Computed values

PBE predicts that ordered Ge₁.₅Si₁.₅N₄ (Pm) has an effective mass of electrons of 0.37 m_0.
PBEsol predicts that gamma-magnesium orthogermanate (ε_biax = +2% in the (110) plane, all other strains zero) has an effective mass of electrons of 0.30 m_0.
PBE gives Zn2STe (P3m1) an effective mass of electrons of 0.11 m_0.
r²SCAN+rVV10 gives CdGeO₂ (P4mm) (at 1 gigapascals) an effective mass of electrons of 0.46 m_0.
r²SCAN+rVV10 predicts that orthorhombic lanthanum orthotantalate ([100], [010] shear strain component = +3.6%) (remark: doubtful) has an effective mass of electrons of 1.18 m_0.
LDA predicts that Na₂TaNbO₆ (R3) has an effective mass of electrons of 0.62 m_0.
r²SCAN predicts that a sheet of ZnSiCl6 has an effective mass of electrons of 2.56 m_0.
PBE predicts that ScGaO₃ (R32) has an effective mass of electrons of 0.43 m_0.